Calculated properties

Crystal  Space group  System  Theory  Remark  Result
ordered Hg₀.₅Zn₀.₅Se₀.₅Te₀.₅  R3m  biaxial ε_∥ = +1.2%, (0001) plane  Stillinger-Weber (force field)  -  strain-induced change in total energy 2.190 meV per atom; average in-plane normal stress (+ tensile, − compressive) 1.038 GPa
NbO₂  I4₁/amd  ε_[001] = -1.5%, uniaxial  MACE-MPA-0 (machine-learned potential)  -  strain-induced change in total energy 1.372 meV per atom; stress along the uniaxial loading direction (positive for tension) -2.256 GPa
ordered In₀.₂₅Ga₀.₂₅Al₀.₅P  P3m1  +3% (0001) biaxial strain, out-of-plane dimension fixed  PBEsol  -  strain-induced change in total energy 21.67 meV per atom; average in-plane normal stress (+ tensile, − compressive) 5.101 GPa
Ag₃Ni₂In  P-6m2  biaxial ε_∥ = -1%, (0001) plane  SevenNet-l3i5 (machine-learned potential)  -  strain-induced change in total energy 1.385 meV per atom; average in-plane normal stress (+ tensile, − compressive) -1.403 GPa
Ag₄PdNiSn₂  Pm  biaxial ε_∥ = -2%, (001) plane  MACE-MPA-0 (machine-learned potential)  -  strain-induced change in total energy 4.263 meV per atom; average in-plane normal stress (+ tensile, − compressive) -1.834 GPa
Sc₂AlBiO₆  R3  biaxial ε_∥ = -1%, (0001) plane  PBEsol  -  strain-induced change in total energy 2.669 meV per atom; average in-plane normal stress (+ tensile, − compressive) -3.665 GPa
Cd₃SSe₂  Cm  ε_[001] = -1.5%, uniaxial  MACE-MPA-0 (machine-learned potential)  -  strain-induced change in total energy 1.173 meV per atom; stress along the uniaxial loading direction (positive for tension) -0.859 GPa
FeIrMn2  Fm-3m  +1% uniaxial strain along [001], other dimensions held  SevenNet-l3i5 (machine-learned potential)  -  strain-induced change in total energy 1.384 meV per atom; stress along the uniaxial loading direction (positive for tension) 3.491 GPa
Ti3C2F  P-4m2  +1.12% shear strain between [100] and [001]  PET-OMat-S (machine-learned potential)  -  strain-induced change in total energy 0.088 meV per atom; τ 0.290 GPa
MnFeNi₂  P4/mmm  biaxial ε_∥ = -3%, (001) plane  MEAM (force field)  -  strain-induced change in total energy 14.98 meV per atom; average in-plane normal stress (+ tensile, − compressive) -7.083 GPa
SnGeSi₄  P3m1  ε_[1-100] = +1.5%, uniaxial  LDA  -  strain-induced change in total energy 2.130 meV per atom; stress along the uniaxial loading direction (positive for tension) 2.072 GPa
CaCdBr₄  P2/m  +3% uniaxial deformation along [001], cell otherwise fixed  PBE+D3(BJ)  -  strain-induced change in total energy 3.220 meV per atom; stress along the uniaxial loading direction (positive for tension) 1.105 GPa
In2GaAlP4  Cm  -3% biaxial strain in the (001) plane, other dimensions held  CHGNet 0.3.0 (machine-learned potential)  -  strain-induced change in total energy 18.80 meV per atom; average in-plane normal stress (+ tensile, − compressive) -4.637 GPa
β-Sn  I41/amd  -2.4% uniaxial strain along [110], other dimensions held  GFN1-xTB (tight binding)  -  strain-induced change in total energy 6.668 meV per atom; stress along the uniaxial loading direction (positive for tension) -4.042 GPa
ordered W₀.₅Mo₀.₅S₂  R3m  ε_[1-100] = +1.5%, uniaxial  MACE-MPA-0+D3(BJ) (machine-learned potential)  -  strain-induced change in total energy 3.242 meV per atom; stress along the uniaxial loading direction (positive for tension) 3.914 GPa
CoCO₃  R-3c  ε_[0001] = -1.5%, uniaxial  CHGNet 0.3.0 (machine-learned potential)  -  strain-induced change in total energy 0.242 meV per atom; stress along the uniaxial loading direction (positive for tension) -0.594 GPa
AgInSTe  I212121  -0.75% uniaxial strain along [010]  PET-MAD-S 1.6 (machine-learned potential)  -  strain-induced change in total energy 0.124 meV per atom; stress along the uniaxial loading direction (positive for tension) -0.185 GPa
InS  -  two-dimensional (2D) nanosheet, strained -0.5% along both in-plane axes  CHGNet 0.3.0 (machine-learned potential)  -  strain-induced change in total energy 0.130 meV per atom; average in-plane stress (tensile positive) -0.088 N/m
MnZn₂Te₃  Cm  ε_[100] = +0.8%, uniaxial  PET-OMat-S (machine-learned potential)  -  strain-induced change in total energy 0.273 meV per atom; stress along the uniaxial loading direction (positive for tension) 0.357 GPa
MgZn3O4  P3m1  +1% biaxial strain in the (0001) plane, other dimensions held  rigid-ion Morse (force field)  -  strain-induced change in total energy 2.360 meV per atom; average in-plane normal stress (+ tensile, − compressive) 3.156 GPa
HfSnSi₂O₈  P2  biaxial ε_∥ = +2%, (010) plane  PBE  -  strain-induced change in total energy 6.319 meV per atom; average in-plane normal stress (+ tensile, − compressive) 4.659 GPa
Sb₂SeTe₂  R3m  +1.6% (0001) biaxial strain, out-of-plane dimension fixed  PBE+D4  -  strain-induced change in total energy 5.177 meV per atom; average in-plane normal stress (+ tensile, − compressive) 1.648 GPa
In₂S₃  R-3m  +1.5% (0001) biaxial strain, out-of-plane dimension fixed  r2SCAN+rVV10  -  strain-induced change in total energy 4.979 meV per atom; average in-plane normal stress (+ tensile, − compressive) 2.388 GPa
BeTeO₄  I-4  [100]–[001] shear strain: +5.4%  CHGNet 0.3.0 (machine-learned potential)  -  strain-induced change in total energy 0.557 meV per atom; τ 0.304 GPa
HfO₂  Pca2₁  biaxial ε_∥ = +1%, (001) plane  PBEsol  doubtful  strain-induced change in total energy 3.025 meV per atom
ZrSe₂  -  two-dimensional (2D) nanosheet, uniaxial strain of +2.4% parallel to the shortest primitive vector  GFN1-xTB (tight binding)  -  strain-induced change in total energy 3.339 meV per atom; 2D uniaxial stress σ (positive in tension) 1.019 N/m
Al₃As₂Sb  P3m1  biaxial ε_∥ = -1.5%, (11-20) plane  PBE+D3  -  strain-induced change in total energy 4.764 meV per atom; average in-plane normal stress (+ tensile, − compressive) -2.022 GPa
MgCd2HgSe4  Pmm2  -3% uniaxial strain along [010]  MACE-MPA-0 (machine-learned potential)  -  strain-induced change in total energy 3.465 meV per atom; stress along the uniaxial loading direction (positive for tension) -1.256 GPa
ordered In₀.₂₅Ga₀.₂₅Al₀.₅N  I-4  ε_[100] = -1.2%, uniaxial  LDA  -  strain-induced change in total energy 0.788 meV per atom; stress along the uniaxial loading direction (positive for tension) -1.792 GPa
NaFeF₃  Cmcm  biaxial ε_∥ = +0.5%, (010) plane  MACE-MPA-0 (machine-learned potential)  -  strain-induced change in total energy 0.185 meV per atom; average in-plane normal stress (+ tensile, − compressive) 0.461 GPa
fluorite-type Al₂Cu  -  +1% (111) biaxial strain, out-of-plane dimension fixed  PET-MAD-S 1.6 (machine-learned potential)  -  strain-induced change in total energy 2.489 meV per atom; average in-plane normal stress (+ tensile, − compressive) 2.446 GPa
Nb2AsP  Imm2  -1.5% uniaxial strain along [010]  PET-OMAD-S (machine-learned potential)  -  strain-induced change in total energy 1.810 meV per atom; stress along the uniaxial loading direction (positive for tension) -2.365 GPa